When a Zn atom (bonded to 4 O; 2.68 Å from the defect) at interstitial H (charge -1; as a hydroxyl; nearest metals Zn at 2.4 Å, Zn at 2.6 Å, Zn at 2.7 Å, Zn at 2.9 Å and Zn at 3.0 Å) in indium zinc oxide (amorphous, 1 In per 5 Zn) is calculated with r2SCAN meta-GGA (remark: such values missed their lab check; a learned potential made the glass; it may ionize in a larger cell; metals trap two of the electrons, and in HSE06 such forms are almost never as stable as charge +1), the nuclear quadrupole coupling constant C_Q of ⁶⁷Zn is 20.0 MHz and the EFG asymmetry parameter η is 0.67.

When a Zn atom (bonded to 4 O at 1.93 to 2.02 Å) in gallium zinc oxide (amorphous, 1 Ga per 5 Zn) (melt-quench model no. 7, without defects) is calculated with HSE06 on r²SCAN geometries (remark: such values missed their lab check; a learned potential made the glass; the sign means little, as η is near 1), the nuclear quadrupole coupling constant C_Q of ⁶⁷Zn is -17.6 MHz.

When a Zn atom (bonded to 3 O; 3.80 Å from the defect) at an O vacancy holding one H (charge +1; as H on metal; the missing O was bonded to 3 In and 1 Zn; nearest metals In at 2.0 Å, In at 2.1 Å, Zn at 2.5 Å, In at 2.6 Å and Zn at 3.2 Å) in amorphous multicomponent oxide with In, Ga and Zn cations in a mole ratio of 2:1:3 is calculated with r2SCAN meta-GGA (remark: such values missed their lab check; a learned potential made the glass), the nuclear quadrupole coupling constant C_Q of ⁶⁷Zn is 50.8 MHz and the EFG asymmetry parameter η is 0.71.

When a Zn atom (neighbours O at 1.95, 1.98, 2.06, 2.10 and 2.44 Å; nearest metal Zn at 2.98 Å; 3.72 Å from the defect) at interstitial H (charge +1; as a hydroxyl; nearest metals Ga at 2.4 Å, Ga at 2.5 Å, Ga at 2.6 Å, Zn at 2.9 Å and Zn at 3.1 Å) in gallium zinc oxide (amorphous, 1 Ga per 1 Zn) is calculated with LAK on r²SCAN geometries (remark: such values missed their lab check; a learned potential made the glass; includes a lasting rearrangement of the glass), the nuclear quadrupole coupling constant C_Q of ⁶⁷Zn is 18.8 MHz and the EFG asymmetry parameter η is 0.59.

We ran LAK on r²SCAN geometries on a Zn atom (bonded to 5 O; 3.97 Å from the defect) at an O vacancy holding two H (charge +2; as one H on metal and a hydroxyl; the missing O was bonded to 1 Ga and 3 Zn; nearest metals Ga at 1.7 Å, Zn at 2.1 Å, Zn at 2.3 Å, Zn at 2.9 Å and Ga at 3.4 Å) in amorphous Ga-Zn oxide (Ga:Zn = 1:2) (remark: such values missed their lab check; a learned potential made the glass) and found that its nuclear quadrupole coupling constant C_Q of ⁶⁷Zn is -17.3 MHz.

We ran r2SCAN meta-GGA on a Zn atom (bonded to 4 O at 1.93 to 2.03 Å) (the lower in coupling of 2 such) in amorphous multicomponent oxide with In, Ga and Zn cations in a mole ratio of 1:3:6 (melt-quench model no. 8, without defects) (remark: such values missed their lab check; a learned potential made the glass) and found that its nuclear quadrupole coupling constant C_Q of ⁶⁷Zn is -19.1 MHz and its EFG asymmetry parameter η is 0.86.

When a Zn atom (neighbours O at 1.94, 2.02 and 2.10 Å; H at 1.63 Å; nearest metal Ga at 2.86 Å; 1.63 Å from the defect) at an O vacancy holding two H (charge +2; as one H on metal and a hydroxyl; the missing O was bonded to 2 Ga and 2 Zn; nearest metals Ga at 1.9 Å, Zn at 1.9 Å, Ga at 2.4 Å, Zn at 2.5 Å and Zn at 3.3 Å) in gallium zinc oxide (amorphous, 2 Ga per 1 Zn) is calculated with r2SCAN meta-GGA (remark: such values missed their lab check; a learned potential made the glass), the nuclear quadrupole coupling constant C_Q of ⁶⁷Zn is 24.8 MHz and the EFG asymmetry parameter η is 0.37.